{"formula": "β-Si3N4(0001) with 6.0 Cl and 6.0 NH per nm² and adsorbed BCl3", "case": "molecular adsorption, coverage 0.67 nm⁻²", "xc": "r2SCAN+rVV10", "net Bader charge on the adsorbate [e]": 0.00, "vacuum level shift on adsorption [eV]": -0.03}
{"formula": "orthorhombic strontium bismuth tantalum oxide", "sg": "Cmc21", "case": "Fe incorporated on the Ta sublattice, μi = μi(pure element) for every species", "xc": "r2SCAN with HSE06 band edges", "remark": "not checked against measurements", "formation energy with Fermi level in mid gap [eV]": 7.11, "most stable charge with Fermi level in mid gap [e]": -2}